Calculated properties

non-crystalline InGaZnO4, O atom (bonded to 2 In and 1 Zn; 2.68 Å from the defect) at interstitial H (charge -1; as H on metal; nearest metals Zn at 1.6 Å, Zn at 1.7 Å, In at 3.2 Å, In at 3.2 Å and Ga at 3.3 Å); r²SCAN (remark: such values missed their lab check; a learned potential made the glass; usually not the lowest form at this charge); oxygen-17 quadrupolar coupling C_Q: 4.98 MHz; EFG asymmetry parameter η: 0.45
hydroxylated α-cristobalite SiO2(101) with 4.9 single silanols per nm², reaction O-SiMe3* + SiH2(NEt2)2 → O-SiH2(NEt2)* + SiMe3(NEt2) (inhibitor's displacement; following O-H* + SiMe3(NMe2) → O-SiMe3* + HNMe2; the grafted Si is bonded to one O of the surface), surface supercell of 1.63 nm²; r2SCAN+rVV10; r(Si-O), bond formed, in the product geometry: 1.63 Å
a-HfO2 with a surface OH coverage of 6.7 per nm², trichloro(cyclopentadienyl)hafnium adsorbed on a full inhibitor layer of bis(dimethylamino)dimethylsilane (bound by SiMe2(NMe2)2 + H* → SiC4H12N* + C2H7N; 1.7 per nm²), less one molecule per cell,, supercell area of 1.19 nm²; optB88-vdW//r2SCAN+rVV10 (remark: not checked against measurements; includes a rearrangement of the surface; one patch of a glass that a learned potential made); energy change on adsorption of the intact molecule (negative if bound): -1.31 eV
elementary step cyclo[C(CC)CCC(CH)CHCH]* → cyclo[C(C)CCC(CC)CHCH]* + H* on the Ru(10-15) surface; harmonic transition-state theory on rev-vdW-DF2 (remark: this method missed its lab check on barriers); log10 of the forward rate coefficient in s⁻¹ at 200 °C: 5.7; log10 of the forward rate coefficient in s⁻¹ at 300 °C: 7.1; log10 of the forward rate coefficient in s⁻¹ at 400 °C: 8.0; 300 °C reverse rate constant per site at unit coverages, log10(k/s⁻¹): 7.4